First-principles data

We ran RPBE on rescaled r2SCAN geometries on cleavage along a (111) plane doped with Bi at Cu sites in Cu in Fm-3m (1 Bi per primitive in-plane unit cell (planar density 18.09 × 10¹⁴ cm⁻²), electrically neutral cell, fracture plane between layers originally 2.06 Å apart) (remark: the same calculation in r2SCAN missed its lab check; the guests by themselves already part the crystal) and found that its change in relaxed cleavage energy per bismuth atom (energy of segregation from the crystal to the cleaved surface, negative means embrittlement) is -0.60 eV and its relative change in relaxed work of separation with respect to the pure crystal is -74.0 %. We ran r²SCAN on the B-H pair (B_Be–H_i) in alpha-BeO (in the q = -2 charge state) and found that its average net Bader charge of 2 oxygen atoms at a distance of 1.8 Å from the defect centre is -1.69 e, its QTAIM charge of a single Be atom 2.0 Å away from the defect centre is 1.67 e, its QTAIM charge of a single O atom 2.1 Å away from the defect centre is -1.69 e, its QTAIM charge of a single O atom 2.3 Å away from the defect centre is -1.68 e, its QTAIM charge of a single Be atom 2.4 Å away from the defect centre is 1.71 e and its QTAIM charge of a single Be atom 2.5 Å away from the defect centre is 1.72 e. When one impact of a neutral 35 eV Ar atom on unterminated amorphous Al2O3 (impact along the surface normal, aimed at 0.1 Å from the centre of the broadest gap between the top-lying atoms, b = 0.60 Å relative to O 1.6 Å below the top and b = 1.78 Å relative to Al 1.7 Å below the top, slab at 0 K, depths from the host's highest atom, sign negative above it) is calculated with r2SCAN molecular dynamics (remark: one trajectory, not a mean; a learned potential made the glass), the kinetic energy carried by the projectile 1 fs into the trajectory is 35.03 eV, the kinetic energy carried by the projectile 6 fs into the trajectory is 34.86 eV, the kinetic energy carried by the projectile 11 fs into the trajectory is 33.13 eV, the kinetic energy carried by the projectile 16.1 fs into the trajectory is 24.77 eV, the kinetic energy carried by the projectile 18.3 fs into the trajectory is 19.57 eV and the kinetic energy carried by the projectile 23 fs into the trajectory is 11.84 eV. We ran r2SCAN ΔSCF on an O atom (neighbours Ga at 1.83 Å (which has 4 O), Zn at 1.96 Å (4 O), Zn at 2.10 Å (5 O), Zn at 2.19 Å (3 O); 2.8 Å from the defect) at interstitial H (charge -1; as H on metal; nearest metals Zn at 1.6 Å, Zn at 1.6 Å, Ga at 2.7 Å, Ga at 3.0 Å and Ga at 3.4 Å) in amorphous gallium-zinc oxide (1:1 Ga:Zn) (remark: not checked against measurements; a learned potential made the glass; usually not the lowest form at this charge; includes a lasting rearrangement of the glass; without the cell's charged background, about 0.2 eV higher per unit of positive charge) and found that its O 1s chemical shift in binding energy, referenced to the average of all O sites in the defect-free film is 0.20 eV. When the reaction Ru(dmbd)(CO)3* → Ru(CO)3* + dmbd* on Ru(10-15) precovered with 1.2 dmbd per nm² (1.69 nm² cell, dmbd: 2,3-dimethylbutadiene) is calculated with rev-vdW-DF2 (remark: this method missed its lab check on clean surfaces' barriers; an adsorbed state may be short-lived), the activation energy (Ea) relative to the adsorbed reactant state is 0.35 eV. We ran RPBE//rev-vdW-DF2 on WOCl3 on the Si-terminated tetragonal WSi2(112) surface at an initial O coverage of 12.1 atoms/nm² (in-plane cell area 1.24 nm²) (remark: the same calculation in rev-vdW-DF2 missed its lab check on clean surfaces; the surface itself rearranges; the layer rearranges into a higher form than its reference, and a lower one may exist; an adsorbed state may be short-lived; may include a further rebuilding of the surface) and found that its E_ads (negative if bound) is 1.30 eV and its ΔE_ads relative to the clean surface (positive = weaker adsorption) is 2.69 eV. When a 6-cation-layer (01-11) free-standing slab of La2O3 in the hexagonal P-3m1 phase (hkl for a 3.9 × 3.9 × 6.1 Å cell, ε_biax = +2%, bare) is calculated with PBEsol on r2SCAN+rVV10 geometries (remark: not checked against measurements), the E_surf (mean of both faces, relative to the equally strained crystal) is 0.75 J m⁻², the energy relative to the bulk hexagonal (P-3m1) phase without strain is 239.1 meV per cation, the energy of the equally strained crystal that it was cut from relative to the bulk hexagonal (P-3m1) phase without strain is 15.8 meV per cation and the absolute vacuum-level difference between the two surfaces is 0.00 eV. We ran r2SCAN+rVV10 on SiH2(NEt2)2 adsorbed on bare rutile SnO2(110) (coverage 0.58 per nm², intact) (remark: at best metastable, as a reacted form is lower in r2SCAN+rVV10) and found that its d_min(H_ads-Sn_surf) is 1.92 Å, its largest change in Si–H bond distance upon adsorption is 0.090 Å, its largest change in C–H bond distance upon adsorption is 0.043 Å and its largest change in Si–N bond distance upon adsorption is -0.020 Å. When Pd in an interstitial position (Pd_i) in zircon-type HfSiO4 is calculated with G0W0 from r2SCAN + r2SCAN relaxation energies (remark: a lower state may be missing; less sure for a partly filled d or f shell; the carriers may be the host's own; a charge may not be stable; the host's gap may be too narrow; not converged with the cell's size; not checked against measurements), the (2-/4-) level relative to the valence band maximum is 7.36 eV. We ran optB88-vdW//rev-vdW-DF2 on the reaction HCOOH* → HCO* + OH* on Ir(211) precovered with 1.6 hfac per nm² (1.82 nm² cell, hfac: hexafluoroacetylacetonate) (remark: the same calculation in rev-vdW-DF2 missed its lab check on clean surfaces' barriers; the barrier may be too high, as the path starts above the reactants' lowest state; any barrier to entering the layer is left out) and found that its transition-state energy relative to the gas-phase reactant is -0.48 eV. When Cr in an interstitial position (Cr_i) in orthorhombic Sb2Se3 in Pnma is calculated with r2SCAN+rVV10 (remark: a lower state may be missing), the μ_Cr in the PAW sphere at defect charge state q = -1 is 2.98 μB and the μ_Cr in the PAW sphere at defect charge state q = -3 is 3.04 μB. When CH3CH(CH2)NC(CH3)NC(CH3)CH3(a) → CH3C(CH3)NC(CH3)NCH(CH2)CH2(a) + H(a) on the Al-terminated (100) face of NiAl is calculated with harmonic transition-state theory on optB88-vdW//rev-vdW-DF2 (remark: the same calculation in rev-vdW-DF2 missed its lab check on barriers), the log10(kf/s⁻¹) at 200 °C is 1.6, the log10(kf/s⁻¹) at 300 °C is 3.5, the log10(kf/s⁻¹) at 400 °C is 4.8 and the common logarithm of the rate constant of the back reaction in s⁻¹ per site, at 300 °C and unit coverages is -2.8. When the reaction [Ru(C10H13N2O8)(H2O)](aq) ⇌ [Ru(C10H12N2O8)(H2O)]⁻(aq) + H⁺(aq) (ligand, in any protonation state: ethylenediaminetetraacetate) is calculated with PBE0-D3(BJ)/SMD//B3LYP-D4 with no outer waters and a literature proton hydration energy (remark: the same calculation in ωB97M-V/SMD missed its lab check; the method's mean absolute error on like measurements is 4.1 log units), the ionisation constant pKa at 25 °C is 2.8. When conversion of surface-bound cyclo[C(CHO)CHCHCHCH] to cyclo[C(CO)CHCHCHCH] by O adatoms, with OH* as co-product, on Rh(100) is calculated with rev-vdW-DF2 (remark: not checked against measurements), the ΔE of reaction with adsorbates at infinite separation is 0.04 eV. We ran harmonic transition-state theory on rev-vdW-DF2 on SiH4(ads) → SiH3(ads) + H(ads) on acetylacetonate-covered Mo(110) (1.7 ligands/nm²) (1.75 nm² cell, acac: acetylacetonate) (remark: this method missed its lab check on clean surfaces' barriers; the layer rearranges into a higher form than its reference, and a lower one may exist; an adsorbed state may be short-lived; it may split as it lands; the search may have missed a lower arrangement of the layer; no saddle, as the path falls straight to the products) and found that its log10(kf/s⁻¹) at 200 °C is 13.0, its log10(kf/s⁻¹) at 300 °C is 13.0 and its log10(kf/s⁻¹) at 400 °C is 13.0. We ran ωB97M-V//r2SCAN+rVV10 on the reaction CaCl2* + NH3(g) → CaCl2(NH3)* at a top Ca atom (originally bonded to 5 O) on CaO (100) surface, no adsorbates (surface area of 1.37 nm² per cell) (remark: not checked against measurements; a state may be metastable) and found that its ΔE_rxn for the ligand-uptake step is -0.21 eV. When the reaction Al(dmap)I2* → Al(dmap)I* + I* on Al/Cu-terminated η2-CuAl(001) (axes b < c < a) (dmap: 1-dimethylamino-2-propoxide) is calculated with RPBE//rev-vdW-DF2 (remark: this method puts whole depositions too far uphill), the ΔE of reaction with adsorbates at infinite separation is -0.34 eV. When the reaction NH3(g) + C2H5* → NH2* + C2H6(g) (exchange with a surface group; the molecule's H atom bonds to the surface group's C atom, and the rest of the molecule stays on the surface) at a surface Ga atom on otherwise clean GaN(11-20) (a neighbouring N bears H, 1.14 nm² cell) is calculated with transition-state theory on r2SCAN+rVV10 (remark: not checked against measurements; the barrier may be largely the molecule's release from another site; the products lie above the transition state), the common logarithm of the barrier-crossing frequency per free site, in s⁻¹, from the gas at 1 Torr and 700 °C is 2.2, the common logarithm of the barrier-crossing frequency per free site, in s⁻¹, from the gas at 1 Torr and 900 °C is 2.3 and the common logarithm of the barrier-crossing frequency per free site, in s⁻¹, from the gas at 1 Torr and 1100 °C is 2.4. We ran TASK on a single nitrogen vacancy near the interface of fully strained Al0.5Ga0.5N on (0001)-oriented GaN (Al0.5Ga0.5N side, 1.5 Å from interface 2, adjacent GaN (000-1) with N polarity, 2 Al + 2 Ga bonded site) (remark: one site in one model; one charge is only metastable; the same calculation in HSE06 missed its lab check) and found that its trap energy ET − EV for the +3/+2 transition, with respect to the GaN valence band is -0.04 eV, its trap energy ET − EV for the +3/+1 transition, with respect to the GaN valence band is -0.14 eV and its trap energy ET − EV for the +2/+1 transition, with respect to the GaN valence band is -0.24 eV. We ran GGA-PBEsol on the band of the bend of OH bonded to Si (the highest in wavenumber of 3 such; one mode per cell) at the reacting site before the step O-H* + SiMe3(NMe2) → O-SiMe2(NMe2)* + CH4 on a-SiO2 with 4.1 surface OH sites per nm² (in-plane cell area of 1.5 nm²) (remark: not checked against measurements; one small patch, and a learned potential made the glass) and found that its integrated IR absorption intensity per cell, polarised along the surface normal is 21 km/mol. When an N vacancy (charge +3; 1.6 Å into the GaN from the interface at the Ga face (0001) of GaN; nearest its centre are Ga at 2.4 Å, Ga at 2.4 Å and Ga at 2.4 Å) in a stack of pseudomorphic Al0.25Ga0.75N layer on a GaN(0001) substrate is calculated with PBEsol on HSE06 geometries (remark: atoms' shifts narrowly missed their lab check; one small model of the interface; the alloy is an ordered stand-in), the change in Ga 2p binding energy on introducing the defect (initial-state model, 3-atom average at 2.4 Å from the defect centre) is 1.93 eV, the initial-state Ga 2p binding energy shift due to the defect, for a single atom 2.5 Å from the defect centre is 1.72 eV, the defect-induced initial-state N 1s core-level shift averaged over 3 atoms at 3.2 Å from the defect centre, 3rd highest of the 3 groups at that distance is 1.15 eV, the ground-state (initial-state) N 1s binding-energy shift due to the defect, averaged over 6 atoms 3.2 Å from the defect's centre, 2nd highest in value of the 3 sorts at that distance is 1.26 eV, the initial-state N 1s binding-energy shift caused by the defect (mean over 3 atoms 3.2 Å from the defect's centre, the highest in value of 3 sorts there) is 1.35 eV and the initial-state Ga 2p binding energy shift due to the defect, for a single atom 3.2 Å from the defect centre is 1.16 eV. When a substitutional Zn dopant (ZnC) in cubic diamond (C) (charge +1, spin 3/2, about Td symmetry, nucleus: Zn with 4 C at 1.82 Å, part of the defect, 1.82 Å from the atom with the most spin) is calculated with r2SCAN on HSE06 geometries, the ⁶⁷Zn electric quadrupole coupling e²qQ/h is 0.00 MHz and the spin density integrated over the atom's Voronoi cell is 0.324 electrons. We ran PBEsol (partly with r2SCAN force constants) + T-matrix and Boltzmann transport on a substitutional S dopant (SSi) in Si-I (neutral, defect concentration 1 × 10²⁰ cm⁻³) (remark: the same calculation in r2SCAN missed its lab check; rough, as its electronic state depends on the k-points; the force constants are rough; sensitive to a small gap between the defect's levels) and found that its lattice thermal conductivity κL at room temperature in the mass-only approximation for defect scattering is 130 W/mK and its lattice thermal conductivity at room temperature with defect scattering from force-constant changes only is 56.3 W/mK. When atomic O adsorbed on Ni-terminated δ-Ni2Si(100) (axes b < a < c) precovered with 5.7 CO per nm² (1.05 nm² cell) is calculated with optB88-vdW//rev-vdW-DF2 (remark: the same calculation in rev-vdW-DF2 missed its lab check on clean surfaces), the reaction energy of formation from gaseous H2O and gaseous H2 is -0.32 eV and the ΔE_ads relative to the clean surface (positive = weaker adsorption) is 0.03 eV.